Compound; Space group; Functional; Volume [Å³/atom]
DyCuSn; P63mc; DFT-r2SCAN; 21.3